Computed values

compound  symmetry  method  electron effective mass [electron masses]
PbZnO2  P4mm  r2SCAN+rVV10  0.71